Computed values

Q: What does DFT (PBEsol) give for Sr-site co-substituted SrHfO₃ perovskite (1 La + 1 Li, 8-f.u. cell) (lowest-energy configuration found, zero stress, space group Pm, pseudocubic axes with a ≤ b ≤ c) (remark: the same calculation in r2SCAN+rVV10 missed its lab check)?
A: The soft-mode frequency ωs in the a direction is 60 1/cm, the soft phonon frequency for polarization along b is 182 1/cm, the soft-mode frequency ωs in the c direction is 231 1/cm, the soft-mode dielectric strength normalised to the sum over all polar phonons (E ∥ a) is 0.10, the soft-mode share of the b-axis lattice permittivity is 0.16 and the fraction of the c-axis ionic permittivity due to the soft mode is 0.13.

Q: What does DFT-LDA give for a (110) MgO/ZnO superlattice in the rock-salt structure (3 and 1 cation planes in turn, stress-free, space group Pmmm, pseudocubic axes a ≤ b) (remark: the same calculation in r2SCAN+rVV10 missed its lab check)?
A: The soft-mode frequency ωs in the a direction is 154 1/cm, the soft phonon frequency for polarization along b is 154 1/cm, the soft-mode frequency ωs in the c direction is 208 1/cm, the soft-mode dielectric strength normalised to the sum over all polar phonons (E ∥ a) is 0.13, the soft-mode share of the b-axis lattice permittivity is 0.13 and the fraction of the c-axis ionic permittivity due to the soft mode is 0.12.